the first intermediate in the aqueous cleavage of the Ge-Si bond of Ge(SiH3)(OH)2-SiH3 (a cluster model of SiGe) by HF2⁻, 6 further explicit waters, etchant at 1 mol/L, associative path; at this point: adduct / B3LYP-D4/C-PCM / Ge-Si distance (bond to the leaving group) 2.398 Å / Ge-F distance (new bond) 2.288 Å / angle between the new bond and the bond to the leaving group 86 degrees
free-standing (112) slab of tetragonal (P42/nmc) HfO2 with 8 cation layers, indexed on a 3.6 × 3.6 × 5.2 Å cell, with 3 HCl taken up on each face per 36 Å² cell / r2SCAN+rVV10 (remark: not checked against measurements; it may have no barrier to the lower form; sensitive to the arrangement of H; only metastable) / mean cation Bader charge in cation layer 1 (counted from the face with the higher vacuum level) 2.63 e / mean cation Bader charge in cation layer 2 (counted from the face with the higher vacuum level) 2.64 e / mean cation Bader charge in cation layer 3 (counted from the face with the higher vacuum level) 2.70 e / mean cation Bader charge in cation layer 4 (counted from the face with the higher vacuum level) 2.66 e / mean cation Bader charge in cation layer 5 (counted from the face with the higher vacuum level) 2.68 e / mean cation Bader charge in cation layer 6 (counted from the face with the higher vacuum level) 2.66 e
Si (space group Fd-3m, #227), Mn_Si at a Lomer edge dislocation, Burgers vector 1/2⟨110⟩, line along ⟨110⟩, glide plane (001), core structure: 5/7 ring, one defect per 15.4 Å of line / r2SCAN (remark: this method missed its lab check; may be much too strong, as the cell's other dislocations add to the shear; the crystal between the cell's cores is strongly sheared) / binding energy to the dislocation (positive if they attract, Fermi level at mid-gap, charge -1 at the core and 0 in the bulk) 1.28 eV / binding energy to the dislocation (positive if they attract, charge 0) 1.08 eV / binding energy to the dislocation (positive if they attract, charge -1) 1.40 eV
amorphous InGaZnO_x (In/Ga/Zn molar ratio 3/1/1), In atom (with a share of the trapped electrons; neighbours O at 2.17, 2.18 and 2.19 Å; nearest metal Zn at 3.01 Å; 1.89 Å from the defect) at an O vacancy with one H 2.7 Å away (charge -1; as H on metal; the missing O was bonded to 4 In; the metals nearest to the vacant site are In at 1.9 Å, In at 2.3 Å, In at 2.6 Å, In at 2.7 Å and In at 2.8 Å) / r2SCAN (remark: such values missed their lab check, which had only other elements; a learned potential made the glass; it may ionize in a larger cell; metals trap two of the electrons, and in HSE06 such forms are almost never as stable as charge +1) / quadrupole coupling C_Q of ¹¹⁵In -239 MHz / field-gradient asymmetry η 0.18
HfS2-supported HfSSe layer (Se-Hf-S bottom to top) in AbC CbA registry, sites lettered from the bottom, anions in capitals, strained to a common lattice / r2SCAN+rVV10 (remark: not checked against measurements) / energy relative to AbC AcB stacking 64.75 meV per unit cell / interlayer spacing between the facing atomic planes 3.668 Å / electrostatic potential step (vacuum above minus below) 55.1 mV
α-cristobalite SiO2(101) slab with single (Q3) silanols at a coverage of 4.9 nm⁻², C atom (in C2H8NSi; bonded to 3 H and N; one of 2 alike) of the adsorbed product of the step O-SiH(NMe2)2* → O-SiH2(NMe2)* + MeN=CH2 (earlier: SiH(NMe2)3 binds at O-H and loses NMe2 as HNMe2), coverage 0.61 per nm² / PBEsol ΔSCF on r2SCAN+rVV10 geometries (remark: not checked against measurements; the product may have lower forms) / core-level C 1s binding-energy shift (relative to C bonded to 3 H and N in gaseous SiH(NMe2)3) 0.23 eV
wurtzite AlN (space group P63mc, #186), Sc_{Al}–V_{N} pair, charge -2, spin 1/2, about C1 symmetry, nucleus: N with 4 Al at 1.85 to 1.98 Å, 3.55 Å from the atom with the most spin / DD-PBE0 on HSE06 geometries / isotropic ¹⁴N hyperfine coupling a 22.9 MHz / axial ¹⁴N hyperfine coupling b (A∥ = a + 2b) 2.09 MHz / quadrupole coupling eQVzz/h of ¹⁴N -0.28 MHz / net spin on the atom (in its Voronoi cell) 0.049 electrons
tetragonal TiSrO3, vanadium dopant on a Ti site, charge -1, spin 1, about C1 symmetry, nucleus: O with 1 Ti at 1.85 Å, 1 V at 2.02 Å and 3 Sr at 2.64 to 2.76 Å, 2.02 Å from the atom with the most spin / r2SCAN on HSE06 geometries (remark: some of the distortion may be the host's own) / quadrupole coupling eQVzz/h of ¹⁷O -1.03 MHz / net spin on the atom (in its Voronoi cell) 0.026 electrons
ordered Hf0.5Zr0.5O2 (space group Cmmm, #65), Pt_{Hf} / HSE06 (remark: spin-orbit coupling matters here, and is left out; less sure for a partly filled d or f shell; a charge may not be stable; the host's gap may be too narrow) / transition level above valence band (0/-1) 3.30 eV / transition level below conduction band (0/-1) 2.05 eV / transition level above valence band (-1/-2) 3.41 eV / transition level below conduction band (-1/-2) 1.95 eV
3C-SiC, Cu_{Si}, net spin 3 μB at charge 0 and 2 μB at charge -1 / DD-r2SCAN + one-dimensional multiphonon theory with HSE06 coupling (remark: the spin is unsure; the carrier changes its orbital on the way; from an extrapolated curve; other routes probably dominate; such values missed their lab check badly, and real capture can be far faster) / direct multiphonon capture cross-section at 300 K (electron capture at charge 0) 2.9e-19 cm² / direct multiphonon capture cross-section at 300 K (hole capture at charge -1) 2.1e-21 cm²
Zr interstitial in a-W2N, relaxed from the largest voids, mean over sites / PBEsol on r2SCAN geometries (remark: the same calculation in r2SCAN missed its lab check; a learned potential made the glass; an estimate, as the glass settled further at some sites; single hops understate the barrier to diffusion) / solution energy at the easiest hop's saddle (against bulk Zr) 0.70 eV
diffusion of the pair of substitutional Cu and a vacancy on Si sites along the (211) twin boundary in C11b WSi2 / PBEsol (remark: not checked against measurements) / migration barrier (along [1-20]) 1.54 eV / migration barrier (along [21-5]) 1.79 eV